DFT results

At the r2SCAN+D3(BJ) level, NbOBr<sub>2</sub>I in C2/m shows a formation energy of -1.6 eV per atom.
According to HISS, LaRhAs in I4<sub>1</sub>md has a calculated energy gap of 0.0 eV.
At the PET-OMat-S (machine-learned potential) level, KTlBa<sub>2</sub>Br<sub>6</sub> in R3 shows a formation energy of -2.0 eV per atom.
According to SevenNet-0 (machine-learned potential), Ga2AlN3 in I-4m2 (-1.5% biaxial strain in the (110) plane) has a strain energy per atom of 3.761 meV/atom and a mean in-plane stress (negative in compression) of -3.585 GPa.